First-principles data

HfMoO5(010) slab in Cm, 5.7 Å film
functional: DFT-PBEsol
ionization potential (IP): 6.88 eV